Calculated properties

formula; system; theory; remark; O-C bond length in the molecule [Å]; largest displacement of an atom of the sheet [Å]; net spin moment [μB]; size of the largest atomic moment that opposes the main one (in its PAW sphere) [μB]; size of the largest atomic moment (in its PAW sphere) [μB]
one CO molecule on free-standing graphene with a six-atom pore (one ring); at the equilibrium physisorption geometry; r2SCAN+rVV10; the molecule can also react with the sheet; 1.136; 0.02; 0.00; 0.58; 0.58